Computed values

yttrium scandium aluminum nitride YSc3AlN5 [#160], neutral nitrogen interstitial (N_i), vs. pure elements, 30 atoms/cell / DFT (r2SCAN) / formation energy 2.85 eV
tantalum selenide TaSe2 [#194], 2D sheet, number of layers: 3 / DFT (r2SCAN) / density of states within about 0.2 eV of the Fermi level 0.772 states/eV per atom